Computed values

When CdZnSe₂ [No. 156] is calculated with PBEsol, the cell volume per atom is 25.2 Å3/atom.
We ran PBEsol on Mg4GeSiO8 [P3m1] and found that its cell volume per atom is 10.7 Å3/atom.
When HgCs₂F₄ [No. 139] (under biaxial strain of -1.5% in the (001) plane) is calculated with GLLB-SC, the calculated E_gap is 4.01 eV.
When Ga₃YN₄ [No. 221] is calculated with r²SCAN, the bulk elastic modulus is 190 GPa.